Calculated properties

Pt2CuSi in P4/mmm, no. 123, on the lattice of Rh2CuSi
functional: DFT (PBEsol)
resistivity times mean free path, ρλ (in the basal plane): 9.085 10⁻¹⁶ Ω m²
resistivity times mean free path, ρλ (along c): 8.516 10⁻¹⁶ Ω m²

InGa2BPN3 in Cm
functional: r2SCAN meta-GGA
energy of formation: -0.22 eV/atom

K2SeO4 (potassium selenate) in I4/mmm, no. 139
functional: HSE06 hybrid DFT
energy of formation: -0.94 eV/atom
lab value: K2SeO4 (Pnma): formation enthalpy = -1112.5 kJ/mol (298.15 K, derived from Gibbs energy of dissolution and entropy, solubility and entropy)

W2Mo2GeSi7 in P4mm, no. 99
functional: r2SCAN meta-GGA
resistivity from phonons at 300 K (in the basal plane): 17.33 μΩ cm
resistivity from phonons at 300 K (along c): 12.06 μΩ cm
electron-phonon coupling constant λ: 0.089
electrons' mean free path at 300 K: 39.04 nm